{"compound": "NiAuSnBi", "space_group": "P3m1, no. 156", "system": "(11-20) facet, t_film = 8.4 Å", "method": "HISS", "remark": "doubtful: it includes the strain energy of another functional's geometry", "surface formation energy [J/m²]": 0.83}
{"compound": "CaYNi2As2", "space_group": "P63/mmc, no. 194", "system": "Cu replacing Ni, site fraction 1/12", "method": "r²SCAN", "substitutional energy [eV]": 0.13}
{"compound": "orthorhombic-I HfO2", "space_group": "Pbca", "system": "(010) surface, 15.0 Å film", "method": "HISS+SOC", "electron affinity χ [eV]": 2.68, "measured": "HfO2 (phase not stated): electron affinity = 2.5 eV"}
{"compound": "Fe2NiAs", "space_group": "I-4", "system": "(100) surface, 9.1 Å film", "method": "optB88-vdW", "electron work function [eV]": 4.27}
{"compound": "MgBe3C4N8", "space_group": "I222", "method": "PET-OMat-S (machine-learned potential)", "GH [GPa]": 31.69, "E_Hill [GPa]": 86.25, "max. Γ phonon freq. (computed cell) [cm-1]": 2181, "enthalpy of mixing ΔH_mix from the I-4m2 end members BeCN2 and MgCN2 [meV per atom]": -7.136, "Poisson's ratio (Voigt–Reuss–Hill average)": 0.361, "longitudinal acoustic velocity (polycrystalline average) [km/s]": 8.377}
{"compound": "ScCu5Sn2", "space_group": "P4/mmm", "system": "neutral Cu vacancy (13-fold site), 32-atom cell", "method": "GGA-PBEsol", "mean outward NN displacement Δr around the defect [angstrom]": -0.026, "largest displacement of a host atom [angstrom]": 0.228}
{"compound": "Ca3Mg3Ni4O12", "space_group": "Cmmm", "method": "GGA-PBEsol", "net magnetic moment μ [μB/atom]": 0.15}
{"compound": "Ta3In2Se6", "space_group": "R32, no. 155", "system": "(10-11) facet, t_film = 5.0 Å", "method": "vdW-DF3-opt1", "average DOS within approximately ±0.2 eV of the Fermi level [states/eV per atom]": 0.368}